ferroelectric LiNbO<sub>3</sub>, Ge<sub>Nb</sub> defect by DD-RSH-CAM (remark: this charge state isn't settled) => nearest-neighbor Ge-O distance (charge state -3) 1.94 Å, Ge off-site displacement, q = -3 0.19 Å